an isolated pair of neutral O and Lu atoms, lowest electronic state found, relative to the separate atoms; scalar-relativistic MP2 (remark: not checked against measurements); pair interaction energy at an interatomic distance of 0.2 Å 8986.5 eV; pair interaction energy at an interatomic distance of 0.25 Å 5473.2 eV; pair interaction energy at an interatomic distance of 0.3 Å 3552.4 eV; pair interaction energy at an interatomic distance of 0.35 Å 2372.9 eV; pair interaction energy at an interatomic distance of 0.4 Å 1625.9 eV; pair interaction energy at an interatomic distance of 0.45 Å 1146.3 eV
isolated neutral Sn–Ta atom pair, pair energy minus the sum of the isolated-atom energies, lowest state found; scalar-relativistic PBE0 (remark: not checked against measurements); pair interaction energy at an interatomic distance of 0.4 Å 8070.3 eV; pair interaction energy at an interatomic distance of 0.45 Å 5558.0 eV; pair interaction energy at an interatomic distance of 0.5 Å 3942.2 eV; pair interaction energy at an interatomic distance of 0.6 Å 2139.6 eV; pair interaction energy at an interatomic distance of 0.7 Å 1224.1 eV; pair interaction energy at an interatomic distance of 0.8 Å 718.9 eV
isolated neutral Mg–Al atom pair, pair energy minus the sum of the isolated-atom energies, lowest state found; scalar-relativistic LDA (remark: not checked against measurements); pair interaction energy at an interatomic distance of 0.35 Å 1033.9 eV; pair interaction energy at an interatomic distance of 0.4 Å 747.5 eV; pair interaction energy at an interatomic distance of 0.45 Å 563.6 eV; pair interaction energy at an interatomic distance of 0.5 Å 442.4 eV; pair interaction energy at an interatomic distance of 0.6 Å 278.4 eV; pair interaction energy at an interatomic distance of 0.7 Å 163.5 eV
isolated neutral Cl–Hf atom pair, pair energy minus the sum of the isolated-atom energies, lowest state found; scalar-relativistic LDA (remark: not checked against measurements; lacks spin-orbit coupling, which matters here); pair interaction energy at an interatomic distance of 1 Å 125.7 eV; pair interaction energy at an interatomic distance of 1.1 Å 80.51 eV; pair interaction energy at an interatomic distance of 1.2 Å 51.97 eV; pair interaction energy at an interatomic distance of 1.3 Å 32.17 eV; pair interaction energy at an interatomic distance of 1.4 Å 19.07 eV; pair interaction energy at an interatomic distance of 1.5 Å 10.23 eV